First-principles data

DFT-PBEsol predicts that Ir9Si10 [P2_1/m, #11] has a magnetic moment per atom of 0.00 μ_B/atom.

r²SCAN+U predicts that Ba2CoUO6 [Fm-3m] has a magnetic moment per atom of 0.00 μ_B/atom.

DFT (r2SCAN) predicts that Bi2Al8O15 [C2/c] has a magnetic moment per atom of 0.00 μ_B/atom.

r²SCAN+rVV10 predicts that Ga2Li3C3 [P-3m1, #164] has a magnetic moment per atom of 0.00 μ_B/atom.